Q: What does PBE give for InYN2 (P4/nmm, #129) (+0.8% strain applied along the [110] axis)?
A: The lattice parameter along the a axis is 3.454 Å, the c is 9.397 Å, the density is 6.865 g/cc, the average distance from each atom to its closest neighbor is 2.302 Å, the d_min(In–first shell) is 2.241 Å and the longest In bond length in the first coordination shell is 2.454 Å.

Task: estimate the PBEsol result for La4B2N5 (C2/m, #12) (-1.6% strain applied along the [100] axis).
Answer: lattice parameter along the a axis 12.34 Å, b 3.665 Å, c 9.053 Å, density 6.752 g/cc, average distance from each atom to its closest neighbor 1.927 Å and d_min(La–first shell) 2.443 Å